Calculated properties

DFT-PBEsol run on In7As4Sb3 [R3] finished: bulk elastic modulus = 49 GPa
HSE06+D3(BJ) run on C20H12As4S4 [C2/c] (remark: doubtful) finished: electron effective mass = 2.02 m_0
DFT (r2SCAN) run on tetracobalt nitride (Co4N) [Pm-3m], at 16 GPa finished: magnetic moment = 1.32 μ_B/atom
AM05 run on VSi [Fm-3m] finished: cell volume per atom = 14.1 Å³ per atom
DFT (r2SCAN) run on Sc3InO [Pm-3m], +1% uniaxial strain along [111] finished: density of states within about 0.2 eV of the Fermi energy = 0.669 states/eV per atom, E_strain = 0.891 meV atom⁻¹, uniaxial stress σ (positive in tension) = 1.690 GPa
HISS run on C3H12AlN [R3m] finished: electron effective mass = 1.60 m_0
DFT (r2SCAN) run on WMoRuCo5 [C2] finished: density of states within about 0.4 eV of the Fermi energy = 0.834 states/eV per atom, energy relative to the ordered Amm2 structure = -0.235 meV atom⁻¹
DFT (r2SCAN) run on W3GaC2 [P63/mmc] finished: formation energy from the elements = 0.17 eV/atom
DFT (r2SCAN) run on MgCd3S2TeSe [Pm] finished: hole conductivity effective mass (directional harmonic mean) = 0.369 m_0
MACE-MPA-0 (machine-learned potential) run on HfAu8 [I4/mmm] finished: polycrystalline shear modulus in the Voigt-Reuss-Hill approximation = 22.04 GPa, VRH-averaged elastic modulus E = 62.62 GPa, elastic constant C11 = 158.6 GPa, elastic constant C12 = 112.7 GPa, elastic constant C13 = 123.0 GPa, elastic constant C33 = 151.9 GPa
TPSS run on In3ScO6 [R-3] finished: electron effective mass = 0.25 m_0
hybrid DFT (HSE06) run on RbCuF6 [R-3m] finished: density ρ = 3.387 g cm⁻³, average nearest-neighbour interatomic distance = 1.923 angstrom, lattice parameter a = 7.730 angstrom, c = 7.476 angstrom, mean distance between the copper site and the 6 closest atoms = 1.763 angstrom
PBEsol+SOC run on V2Ru3Ir3 [R-3m], +3.6% shear strain between [0001] and [11-20] finished: calculated bandgap = 0.00 eV
vdW-DF-cx run on K2NiF4-type strontium orthostannate [I4/mmm] finished: hole conductivity effective mass (directional harmonic mean) = 1.348 m_0
optB86b-vdW run on Ca2CrO3Br [P4/nmm] (remark: not the ground state; doubtful: it includes the strain energy of another functional's geometry) finished: formation energy from the elements = -2.66 eV/atom
DFT (r2SCAN) run on Bi3SbTe3 [P21/m] (remark: doubtful) finished: electron effective mass = 0.22 m_0
DFT (r2SCAN) run on AlLiF6 [Fm-3m] finished: cell volume per atom = 12.8 Å³ per atom
r2SCAN+rVV10 run on FeSi5 [I4/mcm], -2% biaxial strain in the (001) plane finished: cell volume per atom = 12.5 Å³ per atom
hybrid DFT (HSE06) run on LiAg2Cl3 [Cmcm] finished: median of the energy distribution of optical transitions = 9.960 eV
DFT (r2SCAN) run on Cd3BiCl3 [Pm] finished: ν (Hill average) = 0.310, longitudinal wave velocity of the polycrystalline aggregate = 2.126 km/s, polycrystalline shear wave velocity = 1.115 km/s, elastic-constant Debye temperature TD = 116.2 K
rev-vdW-DF2 run on Sc4SSeTe4 [R3m] finished: cell volume per atom = 26.6 Å³ per atom
HSE06+D3 run on C6H8FNSe2 [P41] finished: cell volume per atom = 10.8 Å³ per atom
DD-r2SCANH run on CsClF6 [R-3] finished: calculated Eg (direct) = 7.041 eV, median of the energy distribution of optical transitions = 10.70 eV
DFT-PBEsol run on MgMoN2 [P63/mmc] finished: electron effective mass = 0.59 m_0